Relaxed structures from a DFT study of interstitial O at the threading screw (c-type) dislocation in GaN (P63mc)

They can include metastable forms and reference structures, such as a clean host or a free molecule. Learned potentials proposed many of the starting structures, and made any amorphous part.

The defect in the dipole's cell (Ga336N336O), relaxed in r2SCAN:
673
Lattice="17.5781 -19.2567 2.5678 20.6375 19.2567 -2.5087 0 0 10.3674" pbc="T T T"
N 15.422 13.227 -1.385
N 16.982 10.504 -1.335
N 23.309 10.571 -1.306
N 24.892 13.335 -1.293
N 20.139 10.55 -1.241
N 18.548 13.308 -1.182
N 21.718 13.327 -1.159
N 23.286 16.096 -0.989
Ga 13.751 8.671 -0.911
Ga 26.517 8.74 -0.895
N 20.11 16.084 -0.941
Ga 15.364 11.399 -0.788
Ga 15.347 5.934 -0.656
Ga 24.91 6.007 -0.686
Ga 16.949 8.68 -0.679
Ga 23.324 8.737 -0.671
Ga 24.922 11.483 -0.735
Ga 20.135 8.715 -0.597
Ga 18.537 11.453 -0.614
Ga 21.727 11.474 -0.596
Ga 16.937 14.199 -0.563
Ga 18.545 5.953 -0.508
Ga 21.731 5.978 -0.515
Ga 20.124 14.213 -0.455
Ga 23.317 14.225 -0.509
Ga 16.957 3.204 -0.326
Ga 20.147 3.22 -0.279
Ga 23.323 3.244 -0.35
N 4.247 3.237 -0.249
Ga 18.51 16.954 -0.232
Ga 21.698 16.965 -0.221
Ga 12.2 0.456 0.02
Ga 15.389 0.462 -0.008
Ga 18.575 0.466 0.005
Ga 21.749 0.48 0.013
Ga 24.897 0.51 -0.012
N 32.817 3.238 0.002
N 7.493 3.223 0.06
N 9.263 0.384 0.234
Ga 2.629 2.287 0.233
Ga 23.394 -2.266 0.386
Ga 5.825 2.282 0.355
Ga 34.457 2.275 0.383
N 28.207 -3.32 0.49
Ga 13.829 -2.284 0.481
N 9.051 5.938 0.504
N 31.228 5.977 0.467
Ga 26.587 -2.257 0.628
Ga 31.253 2.263 0.633
N 29.57 3.22 0.627
N 10.619 8.687 0.7
N 29.655 8.741 0.728
Ga 24.978 -5.029 0.787
N 8.947 -3.142 0.774
N 10.739 3.204 0.809
Ga 32.873 5.036 0.844
N 7.428 -5.918 0.916
Ga 12.245 -5.02 0.907
Ga 10.634 -2.243 0.937
Ga 9.049 2.378 0.874
Ga 7.391 5.023 0.875
N 28.059 5.98 0.916
N 12.222 5.931 0.974
N 13.792 8.681 1.044
Ga 10.65 -7.763 1.138
Ga 26.552 -7.829 1.086
N 26.481 8.743 1.061
Ga 28.108 -5.119 1.198
N 31.468 -3.351 1.156
O 30.025 -0.968 1.154
Ga 8.983 7.765 1.153
N 15.389 11.426 1.165
N 24.894 11.503 1.22
N 5.809 -3.16 1.314
N 26.46 3.216 1.315
Ga 29.709 5.034 1.297
N 15.373 5.909 1.3
N 24.889 5.976 1.268
N 16.964 8.677 1.275
N 23.306 8.732 1.283
N 18.548 11.463 1.34
Ga 9.062 -4.98 1.36
N 13.802 3.128 1.438
Ga 10.582 5.013 1.393
N 18.552 5.928 1.446
N 21.726 5.952 1.439
N 20.134 8.708 1.356
N 21.718 11.486 1.357
N 16.966 14.222 1.391
N 23.301 14.256 1.446
Ga 7.476 -7.763 1.493
Ga 29.737 -7.841 1.455
N 34.513 -3.175 1.534
Ga 12.163 7.771 1.541
Ga 28.112 7.816 1.536
N 20.128 14.239 1.499
Ga 29.738 -2.712 1.565
N 16.975 3.159 1.63
N 23.326 3.189 1.607
Ga 31.375 -5.17 1.706
N 7.161 -0.37 1.663
N 28.214 0.424 1.698
N 20.154 3.177 1.677
Ga 13.755 10.519 1.655
Ga 26.519 10.575 1.711
N 18.53 16.993 1.722
N 21.702 17.003 1.733
Ga 5.873 -5.027 1.782
N 4.161 -0.39 1.807
Ga 28.088 2.351 1.804
Ga 26.517 5.085 1.803
Ga 15.348 7.77 1.843
Ga 24.924 7.826 1.842
Ga 7.394 -2.252 1.887
N 1.022 -0.409 1.857
N 32.893 -0.375 1.883
N 36.074 -0.413 1.927
N 15.418 0.389 1.948
Ga 13.752 5.017 1.869
Ga 16.951 10.516 1.899
Ga 23.328 10.568 1.925
Ga 15.366 13.244 1.857
Ga 24.923 13.324 1.935
N 29.563 0.064 2.042
N 12.253 0.284 1.975
N 18.595 0.414 1.961
N 21.781 0.424 1.97
N 24.982 0.419 1.953
Ga 18.546 7.784 1.999
Ga 21.736 7.808 1.999
Ga 20.136 10.547 1.99
Ga 18.535 13.286 2.047
Ga 12.23 2.213 2.054
Ga 16.952 5.034 2.098
Ga 23.334 5.066 2.077
Ga 21.726 13.306 2.071
Ga 4.244 -2.279 2.188
Ga 32.883 -2.308 2.162
N 2.617 2.351 2.189
Ga 20.146 5.048 2.161
Ga 23.313 16.06 2.238
N 15.399 -16.021 2.307
N 18.609 -16.021 2.252
N 17.022 -2.339 2.278
N 20.216 -2.328 2.262
N 23.419 -2.322 2.345
Ga 8.804 0.339 2.311
Ga 15.383 2.282 2.317
Ga 24.933 2.322 2.272
N 34.451 2.349 2.347
N 5.802 2.378 2.304
Ga 20.115 16.044 2.286
N 13.84 -2.363 2.433
Ga 18.567 2.296 2.396
Ga 21.753 2.309 2.393
N 17.003 -13.285 2.502
N 20.212 -13.285 2.511
N 18.619 -5.071 2.485
N 21.818 -5.064 2.536
N 18.611 -10.547 2.606
N 17.015 -7.81 2.63
N 20.216 -7.807 2.617
N 15.423 -5.079 2.584
N 26.649 -2.343 2.6
Ga 2.599 0.462 2.591
Ga 5.714 0.472 2.585
N 31.268 2.515 2.632
N 13.795 -13.278 2.651
N 23.424 -13.296 2.693
N 15.407 -10.545 2.682
N 21.817 -10.549 2.685
N 25.015 -5.056 2.743
Ga 17.011 -0.456 2.7
Ga 20.19 -0.446 2.702
Ga 23.379 -0.429 2.73
Ga 26.582 -0.426 2.746
Ga 34.502 0.445 2.695
Ga 37.657 0.454 2.672
Ga 31.497 0.661 2.733
Ga 17.013 -16.971 2.803
N 13.814 -7.811 2.793
N 23.416 -7.806 2.758
Ga 13.849 -0.462 2.753
N 8.963 2.266 2.83
N 7.42 5.054 2.828
N 32.863 5.123 2.8
N 25.016 -10.562 2.919
N 12.2 -10.529 2.906
N 12.233 -5.089 2.859
N 10.68 -2.422 2.897
N 26.602 -7.813 3.042
Ga 18.622 -3.201 2.978
Ga 21.809 -3.19 3.016
Ga 4.2 3.21 2.977
Ga 15.417 -14.22 3.125
Ga 18.606 -14.22 3.06
Ga 21.791 -14.224 3.148
N 10.609 -7.765 3.095
Ga 15.448 -3.21 3.067
Ga 10.718 -0.537 3.106
N 9.03 7.756 3.111
Ga 17.017 -11.468 3.236
Ga 20.202 -11.467 3.24
Ga 17.032 -5.959 3.204
Ga 20.213 -5.952 3.183
N 28.198 -5.073 3.161
Ga 25.003 -3.17 3.19
Ga 32.908 3.256 3.229
Ga 15.433 -8.714 3.34
Ga 18.616 -8.711 3.257
Ga 21.798 -8.71 3.324
Ga 23.393 -5.947 3.313
N 9.008 -4.987 3.321
Ga 7.375 3.173 3.273
N 29.634 5.063 3.257
Ga 13.83 -11.459 3.385
Ga 23.382 -11.476 3.405
N 29.784 -7.82 3.411
Ga 13.855 -5.97 3.383
Ga 12.304 -3.239 3.363
N 10.626 4.962 3.354
Ga 24.972 -8.724 3.543
N 7.43 -7.747 3.451
N 29.884 -2.477 3.468
N 12.204 7.741 3.498
N 28.065 7.813 3.492
Ga 12.239 -8.697 3.567
Ga 26.551 -5.968 3.62
N 13.789 10.516 3.61
Ga 10.649 -11.457 3.675
Ga 10.655 -5.928 3.724
N 31.405 -5.103 3.659
N 5.84 -4.976 3.74
Ga 8.978 5.915 3.729
Ga 31.292 5.965 3.692
N 26.484 10.575 3.666
Ga 28.15 -3.238 3.75
N 7.425 -2.171 3.846
N 27.956 2.293 3.759
N 13.797 4.977 3.827
N 26.457 5.065 3.756
N 15.378 7.754 3.798
N 24.891 7.816 3.795
N 15.374 13.294 3.806
Ga 9.062 -8.686 3.896
Ga 28.147 -8.733 3.876
Ga 29.636 3.238 3.851
Ga 10.571 8.685 3.927
N 16.965 10.528 3.851
N 20.134 10.554 3.943
N 23.307 10.571 3.878
N 24.89 13.335 3.89
Ga 29.74 -5.991 4.048
Ga 9.077 -3.162 3.979
N 12.243 2.171 3.999
Ga 10.565 3.129 4.001
N 23.304 5.044 4.03
N 18.554 7.775 3.951
N 21.723 7.798 3.952
Ga 29.701 8.732 3.956
N 18.536 13.315 4.002
N 21.713 13.329 4.025
Ga 7.475 -5.924 4.143
N 32.955 -2.275 4.115
N 4.247 -2.232 4.144
Ga 29.742 -0.668 4.074
N 16.969 5.006 4.052
N 20.141 5.025 4.114
Ga 28.105 5.989 4.146
N 24.875 2.288 4.223
Ga 12.154 5.92 4.201
N 20.102 16.087 4.242
N 23.283 16.097 4.194
N 15.386 2.242 4.271
N 21.731 2.275 4.346
Ga 13.749 8.685 4.271
Ga 26.518 8.739 4.289
Ga 31.356 -3.306 4.419
N 18.563 2.261 4.35
Ga 15.343 11.442 4.39
Ga 24.92 11.483 4.449
Ga 5.89 -3.173 4.539
N 2.638 0.5 4.544
N 5.844 0.532 4.518
Ga 26.502 3.275 4.546
Ga 15.345 5.94 4.527
Ga 24.916 6 4.498
Ga 16.941 8.695 4.503
Ga 23.324 8.735 4.513
N 31.32 0.427 4.617
N 34.487 0.483 4.65
N 37.664 0.492 4.626
Ga 20.133 8.718 4.587
Ga 18.531 11.46 4.57
Ga 21.725 11.475 4.587
Ga 16.924 14.212 4.622
N 13.78 -0.51 4.708
N 16.983 -0.492 4.654
N 20.166 -0.484 4.656
N 23.321 -0.478 4.683
N 26.402 -0.481 4.708
Ga 13.745 3.192 4.661
Ga 18.542 5.958 4.675
Ga 21.732 5.98 4.669
Ga 20.118 14.216 4.728
Ga 23.314 14.225 4.675
N 17.007 -16.916 4.761
Ga 34.503 -3.231 4.754
Ga 23.327 3.247 4.834
N 18.608 -3.226 4.933
Ga 7.503 -0.405 4.902
Ga 28.005 0.528 4.884
N 4.245 3.237 4.934
Ga 16.956 3.207 4.857
Ga 20.147 3.223 4.905
N 18.605 -14.174 5.015
N 15.398 -3.23 5.023
N 21.814 -3.223 4.973
Ga 4.251 -0.45 5.04
Ga 18.502 16.96 4.952
Ga 21.693 16.966 4.962
N 15.408 -14.173 5.081
N 21.8 -14.169 5.102
N 20.219 -5.964 5.138
Ga 1.049 -0.461 5.086
Ga 32.886 -0.506 5.096
N 10.464 -0.408 5.087
N 17.009 -11.437 5.19
N 20.21 -11.439 5.194
N 18.614 -8.701 5.21
N 17.011 -5.963 5.158
N 25.026 -3.219 5.153
Ga 36.077 -0.474 5.157
Ga 12.199 0.458 5.204
Ga 15.389 0.463 5.176
Ga 18.574 0.468 5.188
Ga 21.744 0.483 5.198
Ga 24.886 0.519 5.173
N 7.492 3.222 5.244
N 32.82 3.232 5.187
N 13.811 -11.422 5.339
N 15.409 -8.695 5.294
N 21.818 -8.706 5.278
N 13.799 -5.957 5.339
N 23.425 -5.966 5.27
N 12.169 -3.203 5.327
N 23.41 -11.455 5.359
N 9.262 0.383 5.418
Ga 2.628 2.287 5.417
Ga 15.422 -16.053 5.533
Ga 18.601 -16.049 5.48
N 12.2 -8.69 5.523
N 25.016 -8.726 5.499
Ga 17.014 -2.285 5.507
Ga 20.203 -2.279 5.49
Ga 5.824 2.282 5.538
N 10.608 -11.444 5.632
N 26.62 -5.966 5.575
Ga 23.39 -2.263 5.569
Ga 34.456 2.265 5.573
Ga 17.015 -13.297 5.732
Ga 20.194 -13.296 5.74
N 10.591 -5.927 5.683
Ga 18.617 -5.033 5.715
N 28.25 -3.17 5.698
Ga 13.829 -2.284 5.665
N 9.051 5.938 5.688
N 31.231 5.978 5.651
Ga 18.61 -10.542 5.836
N 28.197 -8.741 5.832
Ga 20.208 -7.787 5.848
Ga 15.43 -5.036 5.814
Ga 21.804 -5.029 5.765
Ga 26.562 -2.234 5.817
Ga 31.251 2.281 5.826
N 29.574 3.231 5.797
Ga 13.845 -13.276 5.88
Ga 23.375 -13.308 5.919
Ga 15.43 -10.535 5.913
Ga 21.794 -10.545 5.914
N 9.019 -8.687 5.853
Ga 17.024 -7.786 5.86
N 10.618 8.688 5.883
N 29.655 8.741 5.912
Ga 13.836 -7.784 6.024
Ga 23.392 -7.79 5.987
N 29.786 -5.969 6.001
Ga 24.982 -5.02 5.974
N 8.946 -3.141 5.958
N 10.739 3.203 5.992
Ga 32.873 5.034 6.034
Ga 24.978 -10.563 6.147
Ga 12.24 -10.532 6.133
N 7.427 -5.917 6.1
Ga 12.245 -5.019 6.09
Ga 10.634 -2.243 6.121
Ga 9.048 2.378 6.057
Ga 7.391 5.023 6.058
N 28.061 5.979 6.1
N 12.221 5.931 6.157
N 13.792 8.681 6.227
N 26.481 8.741 6.244
Ga 10.65 -7.762 6.321
Ga 26.567 -7.795 6.269
Ga 8.983 7.765 6.336
N 15.389 11.427 6.342
Ga 28.151 -5.005 6.381
N 31.346 -3.165 6.363
N 24.894 11.502 6.404
Ga 9.061 -4.98 6.544
N 5.808 -3.16 6.498
N 26.49 3.189 6.499
Ga 29.71 5.037 6.482
N 15.373 5.909 6.484
N 24.897 5.967 6.451
N 16.964 8.677 6.457
N 20.135 8.707 6.54
N 23.308 8.728 6.467
N 18.548 11.465 6.524
N 21.719 11.484 6.54
Ga 29.736 -7.805 6.638
N 13.802 3.128 6.622
Ga 10.582 5.012 6.576
N 18.553 5.927 6.629
N 21.729 5.949 6.623
N 16.967 14.229 6.577
N 23.302 14.255 6.629
Ga 7.475 -7.763 6.677
N 34.498 -3.166 6.714
Ga 12.163 7.771 6.723
Ga 28.112 7.815 6.72
N 20.13 14.238 6.682
Ga 29.735 -2.161 6.783
N 7.159 -0.371 6.847
N 16.976 3.158 6.814
N 23.336 3.184 6.791
Ga 13.757 10.518 6.836
Ga 31.317 -5.045 6.875
N 28.288 0.367 6.868
N 20.158 3.175 6.861
Ga 26.519 10.574 6.894
N 18.54 16.995 6.905
N 21.706 17.003 6.917
Ga 5.872 -5.027 6.966
N 1.013 -0.408 7.041
N 4.157 -0.39 6.99
Ga 28.13 2.309 6.982
Ga 26.526 5.069 6.982
Ga 15.349 7.769 7.026
Ga 24.927 7.82 7.024
Ga 15.371 13.24 7.029
Ga 7.393 -2.252 7.071
N 32.844 -0.365 7.06
N 36.05 -0.408 7.114
N 29.597 -0.242 7.076
N 15.418 0.389 7.132
N 18.596 0.414 7.145
N 24.996 0.411 7.138
Ga 13.753 5.017 7.053
Ga 16.952 10.515 7.08
Ga 23.329 10.566 7.108
Ga 24.924 13.323 7.118
N 12.253 0.283 7.159
N 21.786 0.422 7.155
Ga 12.231 2.212 7.238
Ga 18.546 7.783 7.181
Ga 21.737 7.806 7.182
Ga 20.137 10.547 7.173
Ga 18.536 13.288 7.231
Ga 16.953 5.033 7.281
Ga 20.148 5.047 7.344
Ga 23.338 5.062 7.261
Ga 21.728 13.305 7.254
N 18.607 -16.023 7.436
Ga 4.242 -2.279 7.372
N 20.217 -2.328 7.446
Ga 32.886 -2.28 7.353
N 2.613 2.35 7.373
Ga 23.316 16.059 7.421
N 15.395 -16.026 7.491
N 17.023 -2.339 7.462
N 23.424 -2.325 7.529
Ga 8.803 0.338 7.494
Ga 15.384 2.281 7.501
Ga 24.948 2.315 7.454
N 34.433 2.347 7.531
N 5.8 2.376 7.487
Ga 20.12 16.043 7.47
N 13.841 -2.363 7.617
Ga 18.569 2.295 7.58
Ga 21.758 2.307 7.576
N 17.002 -13.286 7.686
N 20.211 -13.286 7.695
N 18.619 -5.071 7.669
N 21.818 -5.064 7.719
N 13.794 -13.28 7.837
N 18.61 -10.547 7.79
N 17.015 -7.81 7.813
N 20.216 -7.807 7.801
N 15.423 -5.079 7.767
N 26.656 -2.345 7.796
Ga 2.593 0.461 7.775
Ga 5.712 0.471 7.769
N 31.21 2.455 7.8
N 23.423 -13.296 7.876
N 15.406 -10.546 7.867
N 21.816 -10.549 7.869
N 23.416 -7.805 7.942
N 25.015 -5.055 7.93
Ga 13.849 -0.462 7.936
Ga 17.012 -0.456 7.883
Ga 20.193 -0.447 7.886
Ga 23.388 -0.432 7.913
Ga 26.611 -0.431 7.936
Ga 34.457 0.447 7.878
Ga 37.643 0.454 7.854
Ga 31.289 0.555 7.85
Ga 17.011 -16.973 7.988
N 13.815 -7.811 7.977
N 12.234 -5.089 8.042
N 8.962 2.264 8.013
N 7.418 5.051 8.011
N 32.846 5.09 7.987
N 25.015 -10.562 8.102
N 12.201 -10.529 8.09
N 10.68 -2.423 8.08
Ga 18.605 -14.221 8.244
N 26.603 -7.813 8.223
Ga 18.623 -3.201 8.162
Ga 21.812 -3.19 8.2
Ga 4.197 3.208 8.161
Ga 15.416 -14.223 8.31
Ga 21.79 -14.225 8.332
N 10.609 -7.765 8.278
N 28.21 -5.073 8.336
Ga 15.448 -3.21 8.25
Ga 10.718 -0.537 8.289
N 9.027 7.749 8.294
Ga 17.017 -11.469 8.421
Ga 20.201 -11.467 8.424
Ga 18.616 -8.712 8.44
Ga 17.032 -5.959 8.387
Ga 20.213 -5.952 8.367
Ga 25.01 -3.17 8.382
Ga 32.859 3.204 8.408
N 29.629 5.06 8.444
Ga 15.433 -8.715 8.525
Ga 21.798 -8.711 8.508
Ga 23.394 -5.947 8.497
N 9.009 -4.988 8.505
Ga 12.304 -3.239 8.547
Ga 7.374 3.171 8.456
N 10.626 4.958 8.538
Ga 13.829 -11.461 8.57
Ga 23.382 -11.476 8.587
N 29.785 -7.818 8.594
N 7.431 -7.747 8.634
Ga 13.856 -5.971 8.566
Ga 24.973 -8.723 8.723
N 12.204 7.733 8.682
N 28.065 7.814 8.676
Ga 12.24 -8.697 8.751
Ga 26.559 -5.965 8.789
N 31.41 -5.1 8.823
N 29.926 -2.4 8.761
N 13.796 10.497 8.793
N 26.485 10.576 8.85
Ga 10.65 -11.456 8.858
Ga 10.655 -5.928 8.908
N 5.84 -4.977 8.924
Ga 28.211 -3.244 8.902
N 27.926 2.323 8.933
N 26.449 5.075 8.936
Ga 8.976 5.909 8.912
Ga 31.289 5.959 8.876
N 7.426 -2.171 9.03
Ga 29.621 3.237 9.041
N 13.798 4.974 9.01
N 15.381 7.746 8.982
N 24.89 7.82 8.978
Ga 9.062 -8.686 9.08
Ga 28.148 -8.732 9.058
N 18.56 7.766 9.134
N 21.725 7.796 9.135
Ga 10.569 8.672 9.111
Ga 29.701 8.731 9.139
Ga 29.749 -5.991 9.228
Ga 9.078 -3.163 9.162
N 12.243 2.169 9.182
Ga 10.564 3.126 9.184
N 16.971 5.002 9.236
N 23.304 5.041 9.214
Ga 7.475 -5.925 9.327
N 4.249 -2.232 9.327
N 32.978 -2.249 9.307
N 20.143 5.021 9.297
Ga 28.1 5.991 9.329
N 24.87 2.281 9.406
Ga 12.153 5.914 9.385
N 15.386 2.24 9.454
N 18.563 2.259 9.534
N 21.73 2.271 9.529
Ga 31.402 -3.321 9.586
Ga 29.822 -0.644 9.567
Ga 5.892 -3.174 9.722
N 2.641 0.501 9.727
N 5.846 0.533 9.701
Ga 26.477 3.295 9.727
N 16.984 -0.493 9.838
N 20.168 -0.485 9.84
N 31.392 0.528 9.799
N 34.509 0.494 9.832
N 37.673 0.494 9.808
Ga 13.745 3.189 9.845
N 16.998 -16.915 9.945
Ga 34.514 -3.223 9.945
N 13.78 -0.511 9.892
N 23.328 -0.482 9.866
N 26.432 -0.478 9.907
Ga 28.01 0.601 9.991
N 18.608 -3.227 10.117
Ga 7.504 -0.404 10.085
N 18.601 -14.175 10.198
N 15.398 -3.231 10.207
N 21.816 -3.224 10.157
Ga 4.254 -0.45 10.224
N 15.402 -14.177 10.264
N 21.797 -14.172 10.285
N 17.01 -5.965 10.342
N 20.217 -5.965 10.321
N 25.031 -3.224 10.342
Ga 1.054 -0.46 10.268
Ga 32.902 -0.471 10.277
Ga 36.088 -0.471 10.335
N 10.465 -0.408 10.271
N 17.006 -11.44 10.374
N 20.207 -11.44 10.377
N 18.612 -8.703 10.394
N 23.405 -11.461 10.541
N 13.805 -11.434 10.524
N 15.407 -8.7 10.478
N 21.815 -8.709 10.462
N 13.799 -5.958 10.523
N 23.42 -5.97 10.454
N 12.169 -3.203 10.51
Ga 15.408 -16.057 10.717
Ga 18.596 -16.05 10.664
N 12.2 -8.693 10.707
N 25.004 -8.743 10.679
N 26.591 -6.017 10.747
Ga 17.014 -2.286 10.691
Ga 20.204 -2.28 10.673
N 10.607 -11.449 10.815
Ga 17.01 -13.3 10.915
Ga 20.191 -13.298 10.924
N 10.591 -5.928 10.867
Ga 18.616 -5.034 10.899
Ga 21.802 -5.031 10.948
Ga 18.608 -10.544 11.02
N 28.191 -8.758 11.015
N 9.019 -8.688 11.036
Ga 17.022 -7.789 11.044
Ga 20.206 -7.788 11.031
Ga 15.43 -5.036 10.998
Ga 13.831 -13.294 11.062
Ga 23.372 -13.312 11.103
Ga 15.425 -10.542 11.096
Ga 21.792 -10.548 11.098
Ga 13.835 -7.786 11.207
Ga 23.389 -7.794 11.17
N 29.79 -6.011 11.189
Ga 24.972 -10.574 11.33
Ga 12.239 -10.536 11.317
